At the r2SCAN level, O interstitial in amorphous In-Ga-Zn-O (In:Ga:Zn = 1:3:6) (remark: a learned potential made the glass; not checked against measurements, and a related check on crystals missed) shows a transition energy E(0/-2), standard deviation over sites of 0.15 eV.
At the r2SCAN + harmonic transition-state theory level, Sᵢ diffusion in TiAlN₂ (I4₁/amd) (S on the N site with that N atom displaced, fastest direction, in the (001) plane, 1 bar each of H₂S and H₂, dilute limit, no compound formation) (remark: not checked against measurements; the small cell strains the interstitial, raising its energy; the small cell strains the saddle, raising its energy; one saddle of the network is mostly a move of host atoms, with an assumed prefactor; a lower path may have been missed) shows a log₁₀ of the permeability Φ (atoms m⁻¹ s⁻¹) at 100 °C of -115.8, a log₁₀ of the permeability Φ (atoms m⁻¹ s⁻¹) at 400 °C of -55.6 and a log₁₀ of the permeability Φ (atoms m⁻¹ s⁻¹) at 800 °C of -27.5.
At the HSE06 on r2SCAN geometries level, a Ga atom (bonded to 4 O; 3.70 Å from the defect) at an O vacancy (charge +2; the missing O was bonded to 1 In and 2 Ga; nearest metals Ga at 2.1 Å, In at 2.3 Å, Ga at 3.1 Å, Ga at 3.5 Å and In at 3.6 Å) in amorphous In-Ga-O with In:Ga = 1:5 (remark: such values missed their lab check; a learned potential made the glass) shows a ⁷¹Ga NMR quadrupolar coupling parameter C_Q of 31.4 MHz.
At the PBEsol level, the band of the C-C stretch of C bonded to three C and Ru (mixed with the antisymmetric deformation of CH3 bonded to C; one mode per cell) at the reacting site after the step Ru(dmbd)(CO)3 → Ru(dmbd)(CO)2* + CO* (dmbd = 2,3-dimethylbutadiene) on pristine W(110) (1.1 nm² surface cell) (remark: not checked against measurements; the product may have lower forms) shows an IIR per cell (E ⊥ surface) of 2.0 km/mol.
According to r2SCAN, an O atom (bonded to 2 In, 1 Ga and 1 Zn; 2.60 Å from the defect) at interstitial H (charge -1; as H on metal; nearest metals Ga at 1.6 Å, In at 2.0 Å, Zn at 3.0 Å, Ga at 3.1 Å and In at 3.5 Å) in amorphous indium gallium zinc oxide with an atomic ratio of In:Ga:Zn = 2:3:1 (remark: such values missed their lab check; a learned potential made the glass; usually not the lowest form at this charge; includes a lasting rearrangement of the glass) has a NQCC C_Q for ¹⁷O of -2.95 MHz and an electric field gradient asymmetry parameter of 0.78.
At the RPBE level, Bi grain-boundary diffusion in fcc Ir along the Σ5 (210)[001] symmetric tilt boundary (remark: the same calculation in r2SCAN missed its lab check) shows a migration barrier of the Bi_Ir–V_Ir complex in the [001] direction of 2.89 eV, a migration barrier of the Bi_Ir–V_Ir complex in the [12̄0] direction of 3.35 eV, a migration energy of the Bi interstitial or interstitialcy along [001] of 2.23 eV and a migration energy of the Bi interstitial or interstitialcy along [12̄0] of 2.23 eV.
At the LDA level, the tetragonal polymorph of Hf₀.₅Zr₀.₅O₂ (P42/nmc) with 6.25% of its cation sites taken by Zn and 6.25% by W (cell and ions relaxed to zero stress, single Hf₁₄Zr₁₄Zn₂W₂O₆₄ SQS cell) (remark: not checked against measurements; the tetragonal cell is distorted, and is tetragonal only on average; the cell is held, and may deform if free) shows an average ion-clamped dielectric constant ε∞ of 5.47.
According to r2SCAN, the Au_Ge defect in rutile germania (P4₂/mnm) (N↑ − N↓ equivalent to 1 μB at q = 0 and 2 μB at q = -1) (remark: such barriers missed their lab check, and real ones can be far lower) has a classical activation energy for electron capture at charge 0, from the CC diagram of 0.05 eV, a Marcus barrier height for electron trapping at the defect with charge 0 of 0.05 eV and a Marcus hole-capture barrier, q = -1 of 0.18 eV.
At the DD-RSH-CAM level, interstitial W in Al2SbAs (P-4m2) (an ordered alloy) (remark: a lower state may be missing; this method missed its lab check on levels) shows a luminescence band width at 300 K for capture of a hole by the defect with charge 0 of 0.20 eV.
According to DD-PBE0 on HSE06 geometries, a nearest-neighbor Hᵢ–S_As pair in zinc blende gallium arsenide (F4̄3m) (charge +1, spin 1/2, about C3v symmetry, nucleus: H with 1 S at 1.60 Å and 1 Ga at 1.76 Å, part of the defect, 1.6 Å from the atom with the most spin) (remark: this charge is never the stable one) has an isotropic hyperfine constant a of the ¹H nucleus of 188 MHz, an electron–nuclear dipolar coupling A_dip of ¹H (A∥ = A_iso + 2A_dip) of 16.0 MHz and a site spin magnetisation (Voronoi-cell integration) of 0.232 electrons.
At the transition-state theory on ωB97M-V//r2SCAN+rVV10 with a CCSD(T) cluster correction level, the reaction Ge2H6(g) + H* → GeH3* + GeH4(g) (exchange with a surface group; the molecule's Ge atom gives one of its own H atoms to the leaving group, and takes the surface's) at a surface Ge atom on H-passivated Ge(111) (1.25 nm² supercell) (remark: not checked against measurements) shows a log rate (base 10, s⁻¹ per free site) with the gas at 1 Torr as the initial state, at 300 °C of -9.2, a log rate (base 10, s⁻¹ per free site) with the gas at 1 Torr as the initial state, at 400 °C of -7.3, a log rate (base 10, s⁻¹ per free site) with the gas at 1 Torr as the initial state, at 500 °C of -5.9, a log10 k_ads→TS (k in s⁻¹) at 300 °C of -0.9, a log10 k_ads→TS (k in s⁻¹) at 400 °C of 1.2 and a log10 k_ads→TS (k in s⁻¹) at 500 °C of 2.8.
At the PBEsol on HSE06 geometries level, a nearest-neighbor O_C–Al_Si pair in 4H-silicon carbide (4H polytype, charge 0, spin 1/2, on the hexagonal site of C and the quasi-cubic site of Si, about C1 symmetry, nucleus: C with 4 Si at 1.85 to 1.88 Å, 1.85 Å from the atom with the most spin) shows an A_iso(¹³C) of -0.20 MHz, a ¹³C anisotropic hyperfine parameter b (A∥ = a + 2b) of 3.54 MHz and a site spin magnetisation (Voronoi-cell integration) of 0.042 electrons.